Calculated properties

When triclinic gold tin bismuth antimonide (Au₃Sn₃Bi₂Sb) (space group P1, No. 1) is calculated with DFT-HSE06 (remark: doubtful: it includes the strain energy of another functional's geometry), the alloy formation enthalpy from the R3 parent compounds AuSnSb and AuSnBi is -1.410 meV/atom.